Calculated properties

HSE06 with spin-orbit coupling where it matters, at 300 K predicts that Sr₂[B(OH)₄](PO₄) [I4̄, #82] has an n-type DOS effective mass md* at the HSE06 level of 0.49 m0.
HSE06 with spin-orbit coupling where it matters, at 300 K predicts that LaAuO₂ [R3̄m, #166] has an n-type DOS effective mass md* at the HSE06 level of 1.10 m0.
HSE06 with spin-orbit coupling where it matters, at 300 K predicts that Mg5Zn2O7 [R-3m] has an n-type DOS effective mass md* at the HSE06 level of 0.54 m0.
HSE06 predicts that ZnBeSi₂N₄ [Pmn2₁, #31] has an n-type DOS effective mass md* at the HSE06 level of 0.44 m0, an n-type Fermi surface complexity factor Nv*K* from HSE06 of 1, a HSE06 conduction-band effective mass in the light-mass direction of 0.44 m0, a maximum eigenvalue of the electron effective mass tensor at the HSE06 level of 0.48 m0, a HSE06 minimum direct CB1–CB2 splitting near the CBM of 0.82 eV and an assured Nv*K* for electrons (HSE06) of 1.
HSE06 with spin-orbit coupling where it matters, at 300 K predicts that CaNdAlO₄ [Cmmm, #65] (remark: without spin-orbit coupling) has an n-type DOS effective mass md* at the HSE06 level of 0.50 m0.
HSE06 with spin-orbit coupling where it matters, at 300 K predicts that GaTaO4 [I41md] has an n-type DOS effective mass md* at the HSE06 level of 1.08 m0.
HSE06 with spin-orbit coupling where it matters, at 300 K predicts that BeSi₄O₉ [P4₂, #77] has an n-type DOS effective mass md* at the HSE06 level of 0.52 m0.
HSE06 with spin-orbit coupling where it matters, at 300 K gives MgScGaO₄ [P2/m, #10] an n-type DOS effective mass md* at the HSE06 level of 0.41 m0.
HSE06 with spin-orbit coupling where it matters, at 300 K gives SnO(SO4) [C2/c] an n-type DOS effective mass md* at the HSE06 level of 0.61 m0.
HSE06 with spin-orbit coupling where it matters, at 300 K gives Mg7Zn3O10 [P-6m2] an n-type DOS effective mass md* at the HSE06 level of 0.35 m0.
HSE06 with spin-orbit coupling where it matters, at 300 K predicts that CdAl2Te4 [Pmn21] (carriers: electrons) has an n-type DOS effective mass md* at the HSE06 level of 0.43 m0.
HSE06 with spin-orbit coupling where it matters, at 300 K predicts that Si₄P₂S₅ [P4₂/mcm, #132] (carriers: electrons) has an n-type DOS effective mass md* at the HSE06 level of 3.77 m0.
HSE06 with spin-orbit coupling where it matters, at 300 K predicts that CdSb2O4 [P42/mbc] (carriers: electrons) has an n-type DOS effective mass md* at the HSE06 level of 0.81 m0.
HSE06 with spin-orbit coupling where it matters, at 300 K predicts that SrSO₄ [P2₁/c, #14] (carriers: electrons) has an n-type DOS effective mass md* at the HSE06 level of 0.48 m0.
HSE06 with spin-orbit coupling where it matters, at 300 K predicts that Be₂GaPN₄ [I4̄2m, #121] has an n-type DOS effective mass md* at the HSE06 level of 0.37 m0.
HSE06 with spin-orbit coupling where it matters, at 300 K predicts that cristobalite-type BAsO₄ has an n-type DOS effective mass md* at the HSE06 level of 0.63 m0.
HSE06 with spin-orbit coupling where it matters, at 300 K gives alpha-TeO2 [P41212] an n-type DOS effective mass md* at the HSE06 level of 3.51 m0.
HSE06 with spin-orbit coupling where it matters, at 300 K predicts that pseudowollastonite-type BaGeO₃ (carriers: electrons) has an n-type DOS effective mass md* at the HSE06 level of 0.45 m0.